Within RPBE//r2SCAN+rVV10, the reaction N-SiH2(NEt2)* + H → N-SiH2* + HNEt2 (ligand's removal by a hydrogen atom; following N-H* + SiH2(NEt2)2 → N-SiH2(NEt2)* + HNEt2; the grafted Si is bonded to one NH of the surface) on (0001) surface of β-Si3N4 covered by 6.0 NH2 and 6.0 NH per nm² (cell cross-section 1.50 nm² parallel to the surface) (remark: not checked against measurements; includes a rearrangement after desorption; the saddle covers only part of the step) is found to have an overall barrier (largest rise from any state to a later one, desorption included) of 0.53 eV.

Within r2SCAN with HSE06 band edges, Ba substituting for Ge in GeSi3 (P-4m2) (ordered alloy, under the most favorable growth conditions for the defect, Δμ_Ba = -1.87 eV and Δμ_Ge = 0 eV relative to the elemental phases) (remark: not converged with the cell's size; the defect may not keep this charge in a larger cell; not checked against measurements) is found to have a formation energy with Fermi level at valence band top (charge +2) of 5.51 eV and a formation energy with Fermi level at valence band top (charge +1) of 5.52 eV.

An O atom (bonded to 3 In; to 3 In and 1 Ga without the defect; 3.17 Å from the defect) at an O vacancy holding one H (charge +1; as H on metal; the missing O was bonded to 3 In and 1 Zn; nearest metals In at 1.9 Å, In at 2.5 Å, In at 2.5 Å, Zn at 2.6 Å and In at 3.3 Å) in amorphous indium gallium zinc oxide with an atomic ratio of In:Ga:Zn = 5:1:3 was studied in r²SCAN (remark: not checked against measurements; a learned potential made the glass; includes a lasting rearrangement of the glass; without the cell's charged background, about 0.2 eV higher per unit of positive charge; with the core hole its sign may differ), where its initial-state O 1s binding-energy shift (relative to its element's mean in the defect-free film) equals -0.10 eV and its initial-state O 1s binding-energy shift (relative to the same atom without the defect) equals -0.07 eV.

the reaction SiHOC(CH3)(CHC(CH3)(O))* → SiOC(CH3)(CHC(CH3)(O))* + H* on Ru(0001) was studied in optB88-vdW//rev-vdW-DF2 (remark: not checked against measurements), where its reaction energy (each species adsorbed separately) equals -0.09 eV.

Al substituting for In in cubic In2O3 (net charge 0, on the indium lattice site with 6 In–O bonds of 2.18 Å) was studied in r²SCAN, where its Bader charge of O (mean over 6 atoms 2.0 Å from the defect's centre) equals -1.38 e, its Bader charge of In (mean over 6 atoms 3.3 Å from the defect's centre) equals 1.92 e, its Bader charge of In (mean over 3 atoms 3.8 Å from the defect's centre) equals 1.92 e, its Bader charge of O (mean over 2 atoms 4.1 Å from the defect's centre) equals -1.28 e and its Bader charge of In (one atom 5.1 Å from the defect's centre) equals 1.94 e.

the reaction of Ir(CH2CHCH2)* with H* forming Ir* and CH3CHCH2* on Ir(211) was studied in optB88-vdW//rev-vdW-DF2 (remark: the same calculation in rev-vdW-DF2 missed its lab check; only an estimate, as no saddle converged), where its activation barrier from the separately adsorbed reactants equals 0.97 eV.

the aqueous reaction Si(NH2)3-NHSiH3 + HF + CH3COOH (Si–N cleavage, silicon nitride cluster model) (microsolvated by 3 additional H2O, c(preassociated etchant) = 1 mol/L, associative path) was studied in r2SCAN-D4/SMD//B3LYP-D4 (remark: this method missed its lab check; probably overstates the barrier, as another protonated group would leave first; ωB97M-V's Si-N barriers are far below those from measured etch rates), where its Gibbs energy barrier at 25 °C (largest rise from the reactants or any minimum reached first) equals 31.3 kJ/mol and its log10 of the Eyring rate per bond in s⁻¹ (25 °C, 1 mol/L of preassociated etchant) equals 7.3.

Within rev-vdW-DF2, Ta(CO)4 adsorbate on TaSi2(10-12), Si-terminated (remark: the surface itself rearranges) is found to have a longest C-O bond length within the adsorbate of 1.36 Å.

Pd substituting for Ge in zinc-blende GeSi (ordered approximant, zero net defect charge) was studied in PBEsol (remark: rough, as its electronic state depends on the k-points; the force constants are rough), where its stretching force constant between Pd and Si (the 4 nearest Si) equals 7.2 eV/Å².

Within r²SCAN, a Zn atom (bonded to 6 O; to 4 O without the defect; 2.52 Å from the defect) at interstitial H (charge -1; as a hydroxyl; nearest metals Ga at 2.3 Å, Zn at 2.5 Å, Ga at 2.6 Å, In at 2.8 Å and In at 2.8 Å) in amorphous indium gallium zinc oxide with an atomic ratio of In:Ga:Zn = 3:2:1 (remark: such values missed their lab check; a learned potential made the glass; metals trap two of the electrons, and in HSE06 such forms are almost never as stable as charge +1; includes a lasting rearrangement of the glass) is found to have a quadrupole coupling C_Q of ⁶⁷Zn of -23.1 MHz and a field-gradient asymmetry η of 0.17.

Within rev-vdW-DF2, the reaction Rh(hfac)(CO)2(g) + 1/2 BH3(g) → Rh(s) + 1/2 BH2OC(CF3)(CHC(CF3)(O))(g) + 1/2 Hhfac(g) + 2 CO(g) (Hhfac: hexafluoroacetylacetone (enol), hfac: hexafluoroacetylacetonate) (remark: this method missed its lab check, putting depositions too far uphill) is found to have an electronic reaction energy of 0.38 eV, a reaction free energy with each gas at 1 bar (200 °C) of -0.71 eV, a reaction free energy with each gas at 1 bar (300 °C) of -0.92 eV and a reaction free energy with each gas at 1 bar (400 °C) of -1.13 eV.

aniline adsorbed on bare In0.5Ga0.5As(110) (molecular adsorption, coverage 0.69 nm⁻²) was studied in HSE06-D3//r2SCAN+rVV10 (remark: the same calculation in r2SCAN+rVV10 missed its lab check; the alloy is an ordered stand-in), where its adsorption energy (negative if bound) equals -1.50 eV.

Within r2SCAN+rVV10, Mo(CO)6 adsorbed on a full inhibitor layer of ethanol (bound by EtOH → C2H5O* + ½ H2; 6.7 per nm²), less one molecule per cell, on bare W(110) (1.48 nm² cell) (remark: not checked against measurements; the reference layer relaxed to a lower form) is found to have a molecular adsorption energy (negative if bound) of -0.40 eV.

Within r2SCAN-D4//ωB97X-D3(BJ), the reactant complex of the gas-phase ligand exchange Pt(acac)2 + Al(CH3)3 → Pt(acac)(CH3) + Al(acac)(CH3)2 (singlet; acac: acetylacetonate) (remark: not checked against measurements) is found to have an enthalpy at 298 K relative to the separated reactants of -58.8 kJ/mol.

Within ωB97M-V/SMD//B3LYP-D4, the aqueous oxidation of the Si-H bond of SiHF2-H by H2O2 (3 further explicit waters, etchant at 1 mol/L, multistep oxidation) (remark: this method missed its lab check) is found to have a Gibbs energy of the reactant complex relative to the separated reactants (25 °C) of 22.4 kJ/mol, a Gibbs energy of the first transition state relative to the separated reactants (Si-O forms and H transfer, 25 °C) of 37.1 kJ/mol, a Gibbs energy of the intermediate relative to the separated reactants (adduct, 25 °C) of 30.9 kJ/mol, a Gibbs energy of the second transition state relative to the separated reactants (Si-O forms, H-O forms, Si-H breaks, O-O breaks and H transfer, 25 °C) of 84.7 kJ/mol and a Gibbs energy of the product complex relative to the separated reactants (25 °C) of -437.8 kJ/mol.

Within r2SCAN with a full core hole, an O atom (of a hydroxyl; neighbours Zn at 2.09 Å (which has 4 O), Zn at 2.11 Å (4 O), In at 2.26 Å (6 O); H at 0.975 Å; 0.98 Å from the defect) at interstitial H (charge +1; as a hydroxyl; nearest metals Zn at 2.4 Å, In at 2.5 Å, Zn at 2.6 Å, Ga at 3.3 Å and Ga at 3.7 Å) in amorphous InGaZnO4 of low density (4.75 g/cm³) (remark: such values missed their lab check; a learned potential made the glass) is found to have a shift of the onset of the O K-edge absorption (relative to the same atom without the defect) of 2.20 eV and a shift of the centroid of the O K-edge absorption (relative to the same atom without the defect) of 0.61 eV.